DFT results

formula	symmetry	case	theory	calculated E_gap [eV]
silver germanide (Ag₈Ge)	C2/m, no. 12	-	GGA-PBEsol	0.00
copper hafnium sulfide (Cu₂HfS₃)	P2₁/m, no. 11	(010) slab, film 3.6 angstroms in thickness	HSE	2.25
In2Au2Sn	P21/m	(010) surface, 9.4 Å film	HSE	0.00
SrZnAsF	P4/nmm, no. 129	-	DFT-LDA	0.58